DFT results

[RPBE on rescaled r2SCAN geometries] SiTi [Pnma], freestanding (010) thin film (t = 1.09 nm), 6 atomic layers, 300 K, current along [001] (remark: not checked against measurements): ballistic conductance per unit width at E − EF = -0.2 eV = 4.57 G₀/nm, ballistic conductance per unit width at E − EF = -0.1 eV = 3.41 G₀/nm, ballistic conductance per unit width at E − EF = +0.1 eV = 4.89 G₀/nm, ballistic conductance per unit width at E − EF = +0.2 eV = 5.14 G₀/nm